{"compound": "La₂PdCu₃Ge₄", "space_group": "P-4m2", "system": "neutral Cu monovacancy (V_Cu) (5-fold site), 30-atom cell", "method": "SOGGA", "electronic DOS in a window of about ±0.4 eV centered on the Fermi energy [states/eV per atom]": 0.467}
{"compound": "Ca₂Pd₃Sb₄", "space_group": "I4/mmm", "system": "neutral antisite Sb on the Pd sublattice (Sb_Pd) (site 3 of 3), 36-atom cell", "method": "PBEsol", "electronic DOS in a window of about ±0.4 eV centered on the Fermi energy [states/eV per atom]": 0.406}
{"compound": "Ra₂LuMoO₆", "space_group": "I4/mmm", "system": "substitutional Se on the O site (Se_O), 1 in 18", "method": "HSE06", "electronic DOS in a window of about ±0.4 eV centered on the Fermi energy [states/eV per atom]": 0.361}
{"compound": "IrNiSe4", "space_group": "C2/m", "method": "HSE03", "electronic DOS in a window of about ±0.4 eV centered on the Fermi energy [states/eV per atom]": 0.320}
{"compound": "Ir2Ni8Zn", "space_group": "C2/m", "method": "HISS", "electronic DOS in a window of about ±0.4 eV centered on the Fermi energy [states/eV per atom]": 0.619}
{"compound": "Zr3Ti3Ge2P", "space_group": "P-62m", "system": "Mo substituting for Ti, 1 in 9", "method": "r2SCAN", "electronic DOS in a window of about ±0.4 eV centered on the Fermi energy [states/eV per atom]": 0.535}
{"compound": "Cu₂Al₃", "space_group": "P-3m1", "system": "substitutional Rh on the Al site (Rh_Al) (6-fold site), 1 in 18", "method": "r2SCAN", "electronic DOS in a window of about ±0.4 eV centered on the Fermi energy [states/eV per atom]": 0.241}
{"compound": "CaCuO2", "space_group": "P4/mmm", "method": "LDA", "electronic DOS in a window of about ±0.4 eV centered on the Fermi energy [states/eV per atom]": 0.200}
{"compound": "Mg2NiS2O2", "space_group": "Cmmm", "method": "LDA", "electronic DOS in a window of about ±0.4 eV centered on the Fermi energy [states/eV per atom]": 0.295, "DOS spin polarization near E_F [%]": 26.16, "maximum spin magnetic moment on a single atom [μ_B]": 0.293}
{"compound": "WIrRh2", "space_group": "Amm2", "system": "Mo substituting for W (site 2 of 2), 1 in 8", "method": "HSE06", "electronic DOS in a window of about ±0.4 eV centered on the Fermi energy [states/eV per atom]": 0.512}
{"compound": "Ti₄Au₄AlIn₃", "space_group": "Imm2", "method": "SG4", "remark": "doubtful: the average over energy may be far from the value at the Fermi level itself, and can even change the other way", "electronic DOS in a window of about ±0.4 eV centered on the Fermi energy [states/eV per atom]": 0.896}
{"compound": "Sb7As", "space_group": "Fmm2", "method": "HLE17", "remark": "doubtful", "electronic DOS in a window of about ±0.4 eV centered on the Fermi energy [states/eV per atom]": 0.146}